Simulation summary

CaSnO3 [Pnma], interstitial hydrogen (H_i) / a hydrogen-like model (on r²SCAN's band mass) (remark: a hydrogen-like estimate) / E_C − E_D 0.02 eV / deepest defect energy level (above the VBM or below the CBM, whichever is closer) 0.02 eV
Ni4CuGa3(110) slab [Im-3m], slab: large / r2SCAN / r²SCAN adsorption energy of H -0.63 eV / r2SCAN-calculated adsorption energy E_ads for CH3 0.61 eV / r²SCAN adsorption energy difference ΔE_H − ΔE_CH3 -1.24 eV
rhombohedral Bi2Se3 [R-3m] / r²SCAN+rVV10 / net magnetization 0.00 Bohr magnetons per atom
ordered Cd0.25Zn0.75In0.5Al0.5AsS [P1] / r2SCAN / rigidity modulus 32 GPa / Young's modulus (Y) 82 GPa
Ca5Ta4O15 [P-3c1] / HSE06 / net magnetization 0.00 Bohr magnetons per atom
Rh3Pt3Sn2Bi4 [P-3m1] / r²SCAN+rVV10 / ΔE_f -0.34 eV per atom
ordered PbZr0.5Ti0.5O3(110) slab [P4mm] / r2SCAN / electron affinity (semilocal DFT) 2.97 eV / semilocal ionization energy 5.78 eV
BaCu2SnSe4 [Ama2] / r²SCAN+rVV10 / D_calc 5.56 g/cm3 / E_hull (compound itself excluded from the hull) 4 meV atom⁻¹ / cohesive energy 3.97 eV per atom [measured: density 5.555 g/cm³ (orthorhombic, calculated from X-ray cell)]